Computed values

Compound	Symmetry	Case	Theory	Remark	Result
monoclinic In2Ga3AlP6	#5	-	rSCAN	-	calculated bandgap 1.8 eV
Laves phase CsBi2	-	neutral missing Cs atom, supercell of 24 atoms	GGA-PBEsol	doubtful	density of states within about 0.4 eV of the Fermi energy 0.361 states/eV per atom
FeB-type TiSi	Pnma	(100) surface, 9.8 Å film	DFT-LDA	doubtful: it includes the strain energy of another functional's geometry	surface formation energy 2.6 J/m^2
WNb	-	film, in (100) orientation,, about 10 Å thick, with tantalum in place of the outermost niobium	DFT-LDA	-	density of states within about 0.2 eV of the Fermi energy 1.199 states/eV per atom
orthorhombic Ag3Cu3Sn2	#25	-	PBE+D3(BJ)	-	density of states within about 0.4 eV of the Fermi energy 0.263 states/eV per atom
tetragonal TiRuNiAl	#99	-	GGA-PBE	-	E_form -0.7 eV atom⁻¹
trigonal InGaAlP3	#156	(11-20) slab, t_film = 4.0 Å	DFT-LDA	-	calculated minimum direct energy gap 2.054 eV
hexagonal WMoS2Te2	#187	P on the Te site, 1-in-8 replacement	DFT-LDA	-	calculated energy gap between occupied and unoccupied states 0.000 eV